Relaxed structures from a DFT study of Fe on Ga's site at the threading edge (a-type) dislocation in GaN (P63mc)

They can include metastable forms and reference structures, such as a clean host or a free molecule. Learned potentials proposed many of the starting structures, and made any amorphous part.

The defect in the dipole's cell (FeGa339N340, charge -1, net moment 4 μB), relaxed in r2SCAN:
680
Lattice="27.1075 0 -0.0001 1.6682 27.6389 -0.0003 0 0 10.3674" pbc="T T T"
Ga 26.235 0.379 -0.001
Ga 12.72 0.479 0
Ga 2.538 0.553 0
Ga 5.941 0.694 0
Ga 9.315 0.667 0
Ga 7.634 3.456 0
Ga 14.936 8.548 0
Ga 4.518 17.373 0
Ga 7.613 17.425 0
Ga 10.704 17.377 0.001
Ga 2.878 20.086 -0.001
Ga 12.337 20.103 0
Ga 6.031 20.168 0
Ga 9.193 20.174 0
Fe 21.129 22.143 0.043
Ga 24.744 22.525 -0.001
Ga 17.542 22.56 -0.001
Ga 16.014 25.342 -0.001
Ga 26.274 25.28 -0.001
Ga 2.574 25.458 -0.001
Ga 12.623 25.532 -0.001
Ga 5.944 25.589 -0.001
Ga 9.281 25.619 -0.001
Ga 21.162 19.466 0.061
N 18.025 8.427 1.948
N 21.158 8.382 1.947
N 24.296 8.432 1.947
N 14.93 8.562 1.947
N 27.402 8.573 1.946
N 3.317 8.797 1.937
N 11.913 8.775 1.94
N 6.134 9.194 1.889
N 9.095 9.173 1.892
N 19.625 11.177 1.938
N 22.693 11.176 1.938
N 16.586 11.307 1.94
N 25.739 11.305 1.939
N 1.626 11.534 1.939
N 13.596 11.527 1.94
N 4.561 11.828 1.924
N 10.666 11.815 1.926
N 7.618 11.941 1.92
N 21.158 13.922 1.925
N 18.143 14.034 1.93
N 24.178 14.022 1.928
N 15.173 14.284 1.939
N 27.151 14.278 1.937
N 3.021 14.522 1.935
N 12.2 14.52 1.936
N 6.072 14.658 1.934
N 9.157 14.657 1.934
N 19.674 16.716 1.907
N 22.646 16.696 1.904
N 16.746 17.035 1.936
N 25.573 17.016 1.933
N 1.459 17.242 1.938
N 13.756 17.253 1.94
N 4.515 17.383 1.941
N 7.613 17.432 1.942
N 10.708 17.389 1.942
N 21.169 19.492 1.925
N 23.91 19.746 1.921
N 18.409 19.771 1.925
N 26.899 19.947 1.936
N 15.416 19.973 1.939
N 2.886 20.087 1.944
N 12.329 20.107 1.946
N 6.033 20.166 1.947
N 9.191 20.173 1.947
N 19.481 0.166 1.965
N 22.837 0.202 1.965
N 16.122 0.256 1.967
N 26.236 0.346 1.963
N 2.538 0.521 1.964
N 12.72 0.451 1.967
N 9.314 0.646 1.971
N 5.941 0.672 1.971
N 17.84 2.916 1.962
N 21.153 2.888 1.961
N 24.483 2.948 1.961
N 14.499 3.033 1.965
N 0.75 3.086 1.962
N 11.096 3.235 1.97
N 4.168 3.273 1.968
N 7.634 3.446 1.983
N 19.528 5.625 1.957
N 22.786 5.632 1.956
N 16.265 5.697 1.959
N 26.067 5.717 1.958
N 12.963 5.848 1.964
N 2.286 5.878 1.962
N 9.559 6.12 1.976
N 5.702 6.15 1.974
N 21.13 22.298 2.025
N 17.55 22.538 1.969
N 24.735 22.5 1.967
N 14.179 22.747 1.958
N 28.126 22.698 1.955
N 4.332 22.834 1.955
N 7.613 22.893 1.956
N 10.885 22.865 1.957
N 19.438 25.104 1.972
N 22.845 25.078 1.971
N 26.281 25.248 1.963
N 16.008 25.315 1.965
N 2.577 25.427 1.96
N 12.621 25.509 1.964
N 5.944 25.565 1.962
N 9.28 25.598 1.964
Ga 19.724 18.53 2.544
Ga 22.599 18.504 2.541
Ga 19.49 2.012 2.59
Ga 22.826 2.045 2.591
Ga 16.15 2.101 2.592
Ga 26.196 2.181 2.592
Ga 12.762 2.294 2.595
Ga 2.493 2.358 2.595
Ga 5.926 2.531 2.598
Ga 9.336 2.505 2.598
Ga 21.157 4.728 2.591
Ga 17.88 4.757 2.591
Ga 24.444 4.786 2.591
Ga 0.659 4.919 2.591
Ga 14.581 4.873 2.592
Ga 4.054 5.11 2.596
Ga 11.206 5.074 2.597
Ga 7.644 5.311 2.636
Ga 16.432 7.535 2.594
Ga 19.577 7.464 2.592
Ga 22.741 7.471 2.592
Ga 25.896 7.554 2.592
Ga 1.899 7.699 2.593
Ga 13.333 7.675 2.595
Ga 4.91 7.91 2.593
Ga 10.32 7.887 2.595
Ga 21.159 10.217 2.591
Ga 18.07 10.264 2.592
Ga 24.252 10.268 2.591
Ga 15.023 10.404 2.592
Ga 27.307 10.413 2.591
Ga 3.195 10.637 2.588
Ga 12.031 10.62 2.59
Ga 6.113 10.983 2.588
Ga 9.114 10.968 2.589
Ga 19.623 13.003 2.586
Ga 22.693 13.001 2.586
Ga 16.592 13.143 2.588
Ga 25.732 13.139 2.587
Ga 1.606 13.379 2.587
Ga 13.615 13.374 2.588
Ga 4.579 13.64 2.59
Ga 10.645 13.631 2.591
Ga 7.614 13.741 2.59
Ga 21.155 15.732 2.576
Ga 24.188 15.843 2.578
Ga 18.132 15.859 2.579
Ga 15.187 16.133 2.587
Ga 27.136 16.124 2.586
Ga 3.022 16.351 2.59
Ga 12.198 16.351 2.591
Ga 6.075 16.478 2.591
Ga 9.151 16.478 2.592
Ga 16.853 18.885 2.587
Ga 25.464 18.861 2.585
Ga 1.374 19.078 2.587
Ga 13.838 19.091 2.589
Ga 4.477 19.214 2.589
Ga 10.745 19.22 2.59
Ga 7.613 19.262 2.59
Ga 23.054 21.444 2.569
Ga 19.222 21.483 2.571
Ga 26.493 21.748 2.575
Ga 15.801 21.781 2.578
Ga 2.71 21.911 2.584
Ga 12.501 21.934 2.585
Ga 5.986 21.997 2.587
Ga 9.241 22.005 2.588
Ga 21.137 24.161 2.578
Ga 24.601 24.325 2.582
Ga 17.678 24.367 2.582
Ga 28.022 24.523 2.586
Ga 14.274 24.579 2.587
Ga 4.287 24.666 2.588
Ga 7.617 24.73 2.589
Ga 10.931 24.702 2.589
Ga 22.829 26.932 2.586
Ga 19.458 26.959 2.586
Ga 26.232 27.082 2.59
Ga 16.054 27.155 2.59
Ga 2.534 27.259 2.591
Ga 5.932 27.408 2.592
Ga 9.29 27.446 2.592
Ga 12.652 27.354 2.592
Ga 7.608 8.455 2.719
N 21.158 4.745 4.549
N 24.443 4.806 4.549
N 16.439 7.531 4.539
N 19.579 7.465 4.54
N 22.74 7.473 4.539
N 25.889 7.552 4.537
N 1.88 7.689 4.532
N 13.351 7.662 4.535
N 4.874 7.884 4.522
N 10.353 7.86 4.526
N 7.606 8.16 4.512
N 18.064 10.249 4.534
N 21.159 10.206 4.533
N 24.257 10.255 4.533
N 15.014 10.383 4.534
N 27.315 10.394 4.532
N 3.204 10.617 4.528
N 12.02 10.598 4.531
N 6.127 10.941 4.506
N 9.098 10.923 4.508
N 19.615 12.982 4.524
N 22.7 12.981 4.523
N 16.572 13.116 4.527
N 25.751 13.114 4.526
N 13.596 13.349 4.532
N 1.624 13.355 4.53
N 4.595 13.616 4.523
N 10.629 13.605 4.525
N 7.614 13.719 4.52
N 21.154 15.701 4.507
N 18.106 15.822 4.512
N 24.212 15.809 4.51
N 15.172 16.106 4.53
N 27.15 16.099 4.528
N 3.035 16.332 4.531
N 12.185 16.33 4.532
N 6.08 16.464 4.531
N 9.146 16.462 4.531
N 22.644 18.441 4.462
N 19.671 18.463 4.466
N 25.463 18.836 4.524
N 16.852 18.858 4.528
N 1.375 19.063 4.535
N 13.837 19.074 4.537
N 4.478 19.206 4.538
N 10.744 19.211 4.539
N 7.614 19.256 4.539
N 26.498 21.76 4.548
N 2.71 21.922 4.547
N 12.501 21.941 4.549
N 5.987 22.007 4.547
N 9.242 22.013 4.548
N 19.491 2.04 4.555
N 16.147 2.131 4.556
N 22.829 2.075 4.554
N 26.199 2.215 4.553
N 12.758 2.326 4.56
N 2.496 2.393 4.558
N 9.331 2.53 4.569
N 5.927 2.556 4.568
N 17.882 4.774 4.55
N 0.654 4.942 4.55
N 14.584 4.892 4.553
N 4.049 5.137 4.56
N 11.208 5.099 4.562
N 7.639 5.323 4.594
N 19.196 21.518 4.563
N 23.085 21.487 4.561
N 15.797 21.789 4.551
N 21.136 24.194 4.573
N 17.669 24.406 4.555
N 24.608 24.368 4.553
N 14.268 24.607 4.554
N 28.026 24.556 4.551
N 4.29 24.692 4.552
N 10.929 24.722 4.553
N 7.618 24.75 4.552
N 19.454 26.993 4.559
N 22.831 26.967 4.558
N 26.237 27.121 4.555
N 16.047 27.191 4.558
N 2.539 27.296 4.555
N 5.936 27.437 4.558
N 12.646 27.383 4.559
N 9.289 27.47 4.559
Ga 19.481 0.186 5.183
Ga 22.836 0.226 5.182
Ga 16.123 0.279 5.183
Ga 26.234 0.378 5.183
Ga 12.72 0.479 5.184
Ga 2.537 0.553 5.183
Ga 5.941 0.693 5.184
Ga 9.315 0.666 5.184
Ga 17.841 2.933 5.182
Ga 21.154 2.905 5.182
Ga 24.482 2.971 5.181
Ga 0.748 3.114 5.181
Ga 14.5 3.056 5.182
Ga 4.168 3.306 5.181
Ga 11.096 3.264 5.182
Ga 7.634 3.456 5.184
Ga 19.53 5.633 5.18
Ga 22.785 5.642 5.18
Ga 16.271 5.703 5.179
Ga 26.061 5.728 5.178
Ga 2.278 5.889 5.173
Ga 12.971 5.856 5.175
Ga 9.558 6.143 5.172
Ga 5.704 6.178 5.171
Ga 18.027 8.42 5.183
Ga 21.158 8.379 5.182
Ga 24.294 8.427 5.182
Ga 14.935 8.547 5.183
Ga 27.397 8.561 5.182
Ga 3.308 8.776 5.181
Ga 11.921 8.753 5.183
Ga 6.163 9.138 5.16
Ga 9.062 9.116 5.162
Ga 19.622 11.166 5.182
Ga 22.696 11.165 5.182
Ga 16.577 11.29 5.183
Ga 25.747 11.29 5.182
Ga 1.634 11.514 5.179
Ga 13.587 11.505 5.18
Ga 4.579 11.801 5.176
Ga 10.647 11.787 5.177
Ga 7.617 11.917 5.175
Ga 21.158 13.906 5.179
Ga 18.129 14.014 5.181
Ga 24.191 14.004 5.18
Ga 15.16 14.264 5.179
Ga 27.164 14.259 5.178
Ga 3.036 14.503 5.181
Ga 12.185 14.499 5.182
Ga 6.078 14.644 5.181
Ga 9.15 14.642 5.181
Ga 19.658 16.68 5.176
Ga 22.659 16.665 5.175
Ga 16.743 17.017 5.176
Ga 25.575 17 5.175
Ga 1.462 17.226 5.182
Ga 13.752 17.235 5.183
Ga 4.518 17.374 5.184
Ga 7.613 17.425 5.184
Ga 10.704 17.377 5.184
Ga 18.454 19.748 5.178
Ga 23.861 19.725 5.175
Ga 26.873 19.939 5.181
Ga 15.439 19.962 5.183
Ga 2.875 20.085 5.183
Ga 12.341 20.102 5.184
Ga 6.03 20.168 5.183
Ga 9.194 20.174 5.184
Ga 21.123 22.325 5.235
Ga 24.72 22.525 5.177
Ga 17.563 22.561 5.18
Ga 28.113 22.719 5.178
Ga 14.191 22.763 5.18
Ga 4.327 22.851 5.181
Ga 7.614 22.908 5.182
Ga 10.891 22.878 5.182
Ga 19.437 25.127 5.188
Ga 22.843 25.101 5.188
Ga 16.012 25.34 5.183
Ga 26.275 25.278 5.183
Ga 2.573 25.456 5.182
Ga 12.624 25.531 5.183
Ga 5.944 25.588 5.182
Ga 9.281 25.618 5.183
Ga 21.164 19.178 5.286
N 19.481 0.165 7.15
N 22.838 0.203 7.148
N 26.237 0.347 7.146
N 2.538 0.521 7.148
N 17.84 2.916 7.146
N 21.153 2.888 7.145
N 24.483 2.949 7.145
N 14.498 3.034 7.148
N 0.75 3.086 7.146
N 19.528 5.625 7.141
N 22.786 5.632 7.14
N 16.265 5.697 7.143
N 26.067 5.718 7.142
N 12.963 5.848 7.148
N 2.286 5.878 7.146
N 18.026 8.428 7.132
N 21.158 8.383 7.131
N 24.296 8.432 7.131
N 14.93 8.562 7.131
N 27.402 8.574 7.13
N 3.317 8.797 7.121
N 11.913 8.776 7.124
N 6.134 9.194 7.072
N 9.095 9.173 7.076
N 19.626 11.179 7.122
N 22.692 11.177 7.122
N 16.586 11.308 7.125
N 25.738 11.306 7.123
N 1.626 11.534 7.122
N 13.596 11.527 7.124
N 4.561 11.828 7.107
N 10.666 11.815 7.109
N 7.618 11.941 7.104
N 21.158 13.926 7.108
N 18.143 14.037 7.115
N 24.177 14.026 7.113
N 15.173 14.284 7.122
N 27.151 14.278 7.12
N 3.021 14.522 7.119
N 12.2 14.52 7.12
N 6.072 14.658 7.118
N 9.157 14.657 7.118
N 19.673 16.725 7.095
N 22.646 16.708 7.093
N 16.747 17.034 7.116
N 25.572 17.015 7.114
N 1.459 17.242 7.122
N 13.757 17.253 7.124
N 4.515 17.383 7.124
N 7.613 17.432 7.125
N 10.708 17.388 7.125
N 21.166 19.475 7.075
N 23.909 19.748 7.1
N 18.409 19.773 7.105
N 26.9 19.948 7.12
N 15.414 19.974 7.123
N 2.886 20.087 7.127
N 12.329 20.107 7.129
N 6.033 20.166 7.13
N 9.191 20.173 7.131
N 17.54 22.544 7.142
N 24.747 22.507 7.138
N 14.176 22.748 7.14
N 28.129 22.699 7.136
N 4.333 22.834 7.138
N 7.613 22.894 7.139
N 10.885 22.865 7.14
N 26.285 25.25 7.146
N 16.004 25.316 7.148
N 2.578 25.428 7.143
N 12.62 25.51 7.147
N 5.944 25.565 7.145
N 9.279 25.599 7.147
N 16.121 0.257 7.15
N 12.719 0.452 7.15
N 9.314 0.646 7.155
N 5.941 0.672 7.154
N 11.096 3.235 7.153
N 4.168 3.274 7.152
N 7.634 3.446 7.166
N 9.559 6.121 7.16
N 5.702 6.15 7.157
N 21.128 22.309 7.194
N 19.428 25.107 7.154
N 22.854 25.08 7.153
Ga 19.49 2.012 7.775
Ga 22.826 2.046 7.775
Ga 16.149 2.102 7.776
Ga 26.197 2.181 7.776
Ga 12.762 2.295 7.779
Ga 2.494 2.359 7.778
Ga 5.926 2.531 7.782
Ga 9.336 2.506 7.782
Ga 21.157 4.728 7.775
Ga 17.88 4.757 7.775
Ga 24.444 4.787 7.775
Ga 0.659 4.919 7.775
Ga 14.58 4.873 7.776
Ga 4.054 5.11 7.78
Ga 11.206 5.074 7.781
Ga 7.644 5.311 7.82
Ga 16.432 7.536 7.777
Ga 19.578 7.465 7.776
Ga 22.741 7.472 7.776
Ga 25.896 7.554 7.776
Ga 1.899 7.7 7.777
Ga 13.333 7.675 7.779
Ga 4.91 7.91 7.777
Ga 10.32 7.887 7.779
Ga 21.159 10.217 7.775
Ga 18.07 10.264 7.776
Ga 24.251 10.268 7.775
Ga 15.023 10.405 7.776
Ga 27.306 10.414 7.775
Ga 3.195 10.638 7.772
Ga 12.031 10.62 7.773
Ga 6.113 10.983 7.772
Ga 9.114 10.968 7.773
Ga 19.624 13.004 7.772
Ga 22.692 13.003 7.771
Ga 16.592 13.144 7.773
Ga 25.731 13.14 7.772
Ga 1.606 13.379 7.771
Ga 13.615 13.374 7.772
Ga 4.579 13.64 7.774
Ga 10.645 13.63 7.775
Ga 7.614 13.741 7.774
Ga 21.155 15.736 7.763
Ga 24.186 15.847 7.769
Ga 18.132 15.862 7.77
Ga 15.187 16.132 7.77
Ga 27.135 16.123 7.769
Ga 3.022 16.351 7.774
Ga 12.198 16.351 7.775
Ga 6.075 16.478 7.775
Ga 9.151 16.478 7.775
Ga 19.715 18.54 7.762
Ga 22.603 18.517 7.76
Ga 16.849 18.882 7.768
Ga 25.467 18.859 7.765
Ga 1.375 19.078 7.772
Ga 13.836 19.091 7.774
Ga 4.477 19.214 7.773
Ga 10.745 19.22 7.774
Ga 7.613 19.262 7.774
Ga 19.176 21.493 7.777
Ga 23.113 21.457 7.776
Ga 26.504 21.749 7.762
Ga 15.793 21.782 7.765
Ga 2.712 21.911 7.767
Ga 12.498 21.934 7.769
Ga 5.986 21.997 7.771
Ga 9.241 22.005 7.771
Ga 21.137 24.172 7.798
Ga 24.607 24.33 7.773
Ga 17.672 24.372 7.774
Ga 28.024 24.524 7.771
Ga 14.272 24.58 7.772
Ga 4.288 24.667 7.772
Ga 7.617 24.73 7.773
Ga 10.931 24.702 7.773
Ga 22.831 26.933 7.778
Ga 19.457 26.96 7.778
Ga 26.233 27.084 7.774
Ga 16.053 27.156 7.775
Ga 2.535 27.26 7.775
Ga 5.932 27.408 7.775
Ga 9.29 27.446 7.776
Ga 12.652 27.354 7.776
Ga 7.608 8.455 7.903
N 19.491 2.04 9.739
N 16.146 2.131 9.741
N 22.83 2.075 9.738
N 26.2 2.216 9.737
N 12.757 2.327 9.744
N 2.496 2.394 9.742
N 21.158 4.746 9.733
N 17.882 4.774 9.734
N 24.443 4.807 9.732
N 0.654 4.943 9.734
N 14.584 4.893 9.736
N 4.049 5.137 9.744
N 11.208 5.1 9.746
N 16.439 7.532 9.723
N 19.58 7.466 9.724
N 22.74 7.474 9.723
N 25.889 7.553 9.721
N 1.879 7.69 9.716
N 13.351 7.663 9.719
N 4.874 7.884 9.706
N 10.353 7.86 9.709
N 7.606 8.16 9.695
N 21.159 10.208 9.717
N 18.065 10.251 9.717
N 24.256 10.257 9.716
N 15.016 10.385 9.718
N 27.313 10.396 9.716
N 3.204 10.617 9.712
N 12.021 10.598 9.714
N 6.127 10.94 9.689
N 9.098 10.923 9.692
N 19.617 12.987 9.708
N 22.698 12.986 9.707
N 16.578 13.122 9.712
N 25.745 13.12 9.711
N 13.596 13.347 9.715
N 1.624 13.354 9.713
N 4.595 13.616 9.707
N 10.629 13.604 9.708
N 7.614 13.719 9.704
N 21.154 15.712 9.689
N 18.122 15.84 9.701
N 24.195 15.828 9.699
N 15.171 16.101 9.714
N 27.151 16.094 9.711
N 3.036 16.331 9.714
N 12.184 16.329 9.716
N 6.08 16.463 9.714
N 9.146 16.462 9.715
N 19.704 18.511 9.673
N 22.607 18.492 9.67
N 16.832 18.843 9.707
N 25.481 18.821 9.703
N 1.382 19.061 9.718
N 13.829 19.072 9.72
N 4.481 19.206 9.721
N 10.741 19.21 9.722
N 7.613 19.256 9.722
N 19.081 21.5 9.741
N 23.204 21.469 9.739
N 15.773 21.79 9.735
N 26.522 21.76 9.733
N 2.718 21.922 9.731
N 12.493 21.941 9.732
N 5.988 22.007 9.73
N 9.24 22.013 9.731
N 21.136 24.204 9.744
N 17.665 24.41 9.742
N 24.613 24.372 9.741
N 14.266 24.608 9.738
N 28.029 24.557 9.735
N 4.292 24.693 9.735
N 10.928 24.723 9.737
N 7.618 24.751 9.736
N 19.45 26.994 9.747
N 22.836 26.968 9.746
N 26.24 27.124 9.738
N 16.045 27.193 9.741
N 2.54 27.297 9.738
N 5.936 27.438 9.742
N 12.645 27.384 9.743
N 9.289 27.471 9.743
N 9.331 2.531 9.753
N 5.928 2.556 9.752
N 7.639 5.324 9.778
Ga 6.163 9.138 10.344
Ga 9.062 9.116 10.346
Ga 19.481 0.182 10.363
Ga 22.835 0.224 10.365
Ga 16.124 0.277 10.366
Ga 17.841 2.932 10.365
Ga 21.154 2.905 10.365
Ga 24.482 2.971 10.365
Ga 0.748 3.115 10.365
Ga 14.5 3.056 10.365
Ga 4.168 3.307 10.365
Ga 11.096 3.264 10.366
Ga 19.53 5.633 10.364
Ga 22.785 5.642 10.363
Ga 16.271 5.704 10.363
Ga 26.061 5.729 10.361
Ga 2.277 5.89 10.357
Ga 12.971 5.856 10.359
Ga 9.558 6.143 10.356
Ga 5.704 6.178 10.354
Ga 18.028 8.422 10.366
Ga 21.158 8.381 10.365
Ga 24.294 8.428 10.365
Ga 27.396 8.562 10.365
Ga 3.308 8.776 10.364
Ga 11.921 8.753 10.366
Ga 19.623 11.17 10.366
Ga 22.695 11.169 10.365
Ga 16.579 11.293 10.366
Ga 25.745 11.294 10.365
Ga 1.634 11.514 10.363
Ga 13.587 11.504 10.364
Ga 4.579 11.801 10.36
Ga 10.647 11.787 10.361
Ga 7.617 11.916 10.359
Ga 21.158 13.919 10.362
Ga 18.136 14.027 10.363
Ga 24.184 14.018 10.362
Ga 15.16 14.262 10.363
Ga 27.164 14.258 10.362
Ga 3.036 14.502 10.364
Ga 12.185 14.498 10.365
Ga 6.077 14.644 10.365
Ga 9.15 14.642 10.365
Ga 19.68 16.728 10.355
Ga 22.637 16.714 10.353
Ga 16.741 17.012 10.362
Ga 25.577 16.995 10.36
Ga 1.462 17.225 10.365
Ga 13.752 17.233 10.366
Ga 18.421 19.743 10.355
Ga 23.893 19.719 10.354
Ga 26.881 19.937 10.364
Ga 15.431 19.961 10.366
Ga 28.123 22.72 10.363
Ga 14.181 22.764 10.364
Ga 4.33 22.852 10.365
Ga 7.614 22.908 10.366
Ga 10.888 22.879 10.366
Ga 19.463 25.106 10.36
Ga 22.818 25.081 10.36
